First-principles data

Q: What does TASK give for substitutional C on an O site near the amorphous SiO2/amorphous InGaZnO4 interface (5.4 angstroms inside the InGaZnO4 (amorphous) from interface 1) (remark: one site in one model; the glass itself may hold the carrier; includes a wider rearrangement of the stack; an unsure charge correction; its depth differs with its charge; the same calculation in HSE06 missed its lab check)?
A: The thermodynamic transition level ε(+4/+2) relative to the valence band maximum of amorphous InGaZnO4 is 1.99 eV.

Q: What does HISS give for substitutional C on an O site near the amorphous Al2O3/amorphous InGaZnO4 interface (6.3 angstroms inside the InGaZnO4 (amorphous) from interface 2) (remark: one site in one model; one charge is only metastable; the glass itself may hold the carrier; includes a wider rearrangement of the stack; a lower state of another sort isn't counted; an unsure charge correction; the same calculation in HSE06 missed its lab check)?
A: The thermodynamic transition level ε(+6/+4) relative to the valence band maximum of amorphous InGaZnO4 is 4.29 eV.